[r²SCAN+rVV10] clean (110) facet of W, reaction HfCp2Me2 → Hf(C5H5)2Me* + Me* (HfCp2Me2 = bis(cyclopentadienyl)dimethylhafnium) at a full inhibitor layer of trimethoxy(propyl)silane (bound by Si(nPr)(OMe)3 → SiC5H13O2* + CH2O* + ½ H2; 2.0 per nm²), less one molecule per cell,, cell footprint 1.48 nm² (remark: not checked against measurements; from a constrained structure, not a true saddle; the reference layer relaxed to a lower form; the true top may be higher): ETS − E(separated reactants) = -0.33 eV, activation barrier from the adsorbed state = 1.52 eV, ΔE‡ shift of the TS level by the inhibitor (inhibited − uninhibited, best site on each) = 2.07 eV
[optB88-vdW//r²SCAN+rVV10] amorphous SiO2 with 4.1 OH/nm², reaction O-H* + MoO2Br2 → O-MoO2Br* + HBr at a full inhibitor layer of bis(dimethylamino)dimethylsilane (bound by SiMe2(NMe2)2 + H* → SiC4H12N* + C2H7N; 2.1 per nm²), cell footprint 1.45 nm² (remark: not checked against measurements; an unconfirmed saddle; one patch of a glass that a learned potential made; the slab has a lower form): ETS − E(separated reactants) = -0.03 eV, activation barrier from the adsorbed state = 0.80 eV, ΔE‡ shift of the TS level by the inhibitor (inhibited − uninhibited, best site on each) = -0.04 eV
[rev-vdW-DF2//r²SCAN+rVV10] clean (111) facet of Cu, reaction Hf(OtBu)4 → Hf(OtBu)3* + OtBu* (Hf(OtBu)4 = tetrakis(tert-butoxo)hafnium) at a full inhibitor layer of 3-hexyne (bound by hexyne → C6H9* + ½ H2; 2.7 per nm²), cell footprint 1.48 nm² (remark: not checked against measurements; a higher saddle may lie on the way; an unconfirmed saddle): ETS − E(separated reactants) = 2.92 eV, activation barrier from the adsorbed state = 3.82 eV, ΔE‡ shift of the TS level by the inhibitor (inhibited − uninhibited, best site on each) = 3.27 eV
[optB88-vdW//r²SCAN+rVV10] amorphous Al2O3 with 7.2 OH per nm², reaction MoOF4 → MoOF3* + F* at a full inhibitor layer of (dimethylamino)trimethylsilane (bound by SiMe3(NMe2) + H* → SiC3H9* + C2H7N; 2.7 per nm²), 1.11 nm² cell (remark: not checked against measurements; from a constrained structure, not a true saddle; one patch of a glass that a learned potential made; the slab has a lower form): ETS − E(separated reactants) = 0.34 eV, activation barrier from the adsorbed state = 1.07 eV, ΔE‡ shift of the TS level by the inhibitor (inhibited − uninhibited, best site on each) = 0.87 eV
[HSE06-D3(BJ)//r²SCAN+rVV10] Cu2O(100) with 5.6 bridging OH per nm² (a model of copper's native oxide), reaction O-H* + AlMe2(OiPr) → O-AlMe(OiPr)* + CH4 (AlMe2(OiPr) = isopropoxodimethylaluminium), 1.43 nm² cell (remark: r2SCAN+rVV10 missed its lab check on barriers): ETS − E(separated reactants) = -1.21 eV
[r²SCAN+rVV10] amorphous WO3, OH coverage 4.1 nm⁻² (native WOx model), reaction O-[C3H9Si]* + Hf(NMe2)4 → O-Hf(NMe2)3* + [C3H9Si]NMe2 (Hf(NMe2)4 = tetrakis(dimethylamido)hafnium) at a full inhibitor layer of (dimethylamino)trimethylsilane (bound by SiMe3(NMe2) + H* → SiC3H9* + C2H7N; 2.7 per nm²), less one molecule per cell,, cell footprint 1.46 nm² (remark: not checked against measurements; from a constrained structure, not a true saddle; one patch of a glass that a learned potential made; the constraint may raise the top): ETS − E(separated reactants) = 1.35 eV, activation barrier from the adsorbed state = 2.12 eV
[r²SCAN+rVV10] bare Ru(0001), reaction Ru(EtCp)2 → C14H17Ru* + H* (by C-H scission; Ru(EtCp)2 = bis(ethylcyclopentadienyl)ruthenium) at a full inhibitor layer of diethyl sulfide (bound by Et2S → C2H5S* + C2H5*; 2.5 per nm²), less one molecule per cell,, 1.57 nm² cell (remark: not checked against measurements; an unconfirmed saddle; the inhibitors move aside, over an unknown barrier): ETS − E(separated reactants) = -0.37 eV, activation barrier from the adsorbed state = 0.65 eV, ΔE‡ shift of the TS level by the inhibitor (inhibited − uninhibited, best site on each) = 1.93 eV
[rev-vdW-DF2 on r²SCAN+rVV10 geometries] Si28B6P4O75 glass (a borophosphosilicate with Si, B and P in the atomic proportions 14:3:2), reaction B-O + NH3 → B-NH2 + H-O of one molecule with one B-O bond, attack on B with 3 O ligands, at one bond of length 1.37 Å selected for a low TS, leaving O attached to 1 B and 1 Si at 144° relative to the bond (remark: barely checked against measurements; the glass is a bond-switching model; other bonds change too; probably about 0.2 eV too low, to judge by coupled cluster on molecules; the highest of 3 saddles): ETS (vs. free gas + empty glass) = 0.14 eV, reaction barrier measured from the molecule's most stable state beside the bond = 0.59 eV
[r²SCAN+rVV10] amorphous HfO2 with 6.7 OH/nm², reaction O-H* + MoO2Cl2 → O-MoO2Cl* + HCl at a full inhibitor layer of 3-hexyne (bound by hexyne + H* → C6H11*; 2.5 per nm²), cell footprint 1.19 nm² (remark: not checked against measurements; an unconfirmed saddle; one patch of a glass that a learned potential made): ETS − E(separated reactants) = 0.26 eV, activation barrier from the adsorbed state = 0.70 eV, ΔE‡ shift of the TS level by the inhibitor (inhibited − uninhibited, best site on each) = 1.37 eV
[r²SCAN+rVV10] bare TiN(100), reaction Ru(tmm)(CO)3 → Ru(tmm)(CO)2* + CO* (Ru(tmm)(CO)3 = tricarbonyl(trimethylenemethane)ruthenium) at a full inhibitor layer of 1,2,4-triazole (bound by triazole → C2H2N3* + ½ H2; 5.6 per nm²), 1.78 nm² cell (remark: not checked against measurements; from a constrained structure, not a true saddle): ETS − E(separated reactants) = 3.54 eV, activation barrier from the adsorbed state = 4.19 eV, ΔE‡ shift of the TS level by the inhibitor (inhibited − uninhibited, best site on each) = 4.31 eV
[rev-vdW-DF2//r²SCAN+rVV10] amorphous Si3N4 with surface densities of 4.3 NH2 and 4.3 NH per nm², reaction [C2H3O2]* + Hf(MeCp)2Me(OMe) → Me* + [C2H3O2]Hf(MeCp)2(OMe) (Hf(MeCp)2Me(OMe) = methoxo(methyl)bis(methylcyclopentadienyl)hafnium) at a full inhibitor layer of acetic acid (bound by AcOH + NH2* → C2H3O2* + NH3; 4.3 per nm²), less one molecule per cell,, cell footprint 1.16 nm² (remark: not checked against measurements; an unconfirmed saddle; its edge-sharing tetrahedra may be unusually reactive; one patch of a glass that a learned potential made; the slab has a lower form): ETS − E(separated reactants) = 1.31 eV, activation barrier from the adsorbed state = 2.26 eV
[r²SCAN+rVV10] amorphous MoO3 with 4.1 OH per nm² (a model of molybdenum's native oxide), reaction OH* + aniline → NHPh* + H2O, 1.46 nm² cell (remark: this method missed its lab check on barriers; one patch of a glass that a learned potential made): ETS − E(separated reactants) = 0.37 eV
[PBE0-D3(BJ) on r²SCAN+rVV10 geometries] a-SiCN:H (39 at.% H, Si36N22C28H54), reaction Si-N + H2 → Si-H + H-N of one molecule with one Si-N bond, minimum from a search over such bonds (remark: barely checked against measurements; the glass is a bond-switching model; probably about 0.2 eV too low, to judge by coupled cluster on molecules; the attacked bond doesn't fully break): ETS (vs. free gas + empty glass) = 1.51 eV
[r²SCAN+rVV10] clean (110) facet of Mo, reaction Mo(CO)6 → Mo(CO)6* (between the inhibitors) at a full inhibitor layer of pyridine (bound by pyridine → C5H4N* + ½ H2; 4.6 per nm²), less one molecule per cell,, cell footprint 1.54 nm² (remark: not checked against measurements; the top may be a constrained point on the way into the layer): ETS − E(separated reactants) = -0.55 eV
[rev-vdW-DF2//r²SCAN+rVV10] amorphous TiO2 with 4.1 OH/nm², reaction O-H* + HfCl4 → O-HfCl3* + HCl at a full inhibitor layer of butylphosphonic acid (bound by BuPO3H2 + OH* → PC4H10O3* + H2O; 3.4 per nm²), less one molecule per cell,, cell footprint 1.46 nm² (remark: not checked against measurements; from a constrained structure, not a true saddle; one patch of a glass that a learned potential made; the products lie above the transition state; the reference layer relaxed to a lower form): ETS − E(separated reactants) = 0.67 eV, ΔE‡ shift of the TS level by the inhibitor (inhibited − uninhibited, best site on each) = 1.84 eV
[r²SCAN on r²SCAN+rVV10 geometries] H-containing amorphous SiBCN (8 at.% H, simulated as Si28B24N54C8H10), reaction B-C + H2 → B-H + H-C of one molecule with one B-C bond, at one 1.57 Å bond taken as typical, where the attacked boron bonds to 2 N and 1 C and the departing carbon to 2 B and 2 Si, making angles of 108°, 113° and 114° with the bond (remark: barely checked against measurements; the glass is a bond-switching model; other bonds change too; this glass's gap and easiest reactions may be those of defects; probably about 0.2 eV too low, to judge by coupled cluster on molecules): ETS (vs. free gas + empty glass) = 2.06 eV, reaction barrier measured from the molecule's most stable state beside the bond = 1.57 eV
[HSE06-D3(BJ)//r²SCAN+rVV10] silicon (100)-(2×1) with a single chlorine on each dimer atom, etch step (*Si)SiCl3 + Cl(g) → *Si• + SiCl4(g) (Cl• breaking the last Si-Si back bond; once the site has reacted with 2 Cl2; Ge in place of one of the site's Si neighbours), simulation cell with a 1.18 nm² cross-section parallel to the surface (remark: this method missed its lab check on barriers; a lower path may exist; includes the strain of a crowded layer; semilocal DFT tends to lower or remove radicals' barriers; without the halogen atom's spin-orbit coupling): transition-state energy vs. reactants at infinite separation = 0.35 eV